We ran DFT-r2SCAN on Zr2AlN [R-3m] (lattice fixed to that of Zr2InN) and found that its mean distance to the nearest neighbour is 2.497 Å and its mean distance from the Al site to its 12 nearest neighbours is 3.190 Å.